| crystal | system | functional | remark | oxygen-17 quadrupolar coupling C_Q [MHz] | EFG asymmetry parameter η |
|---|---|---|---|---|---|
| melt-quenched amorphous InGaZnO4 (quench rate 270 K/ps) | O atom (bonded to 2 In and 2 Zn; 2.82 Å from the defect) at an O vacancy (charge +2; the missing O was bonded to 2 In and 1 Zn; nearest metals Zn at 2.0 Å, In at 2.0 Å, In at 2.6 Å, Ga at 3.1 Å and Ga at 3.2 Å) | r²SCAN | such values missed their lab check; a learned potential made the glass | 3.44 | 0.58 |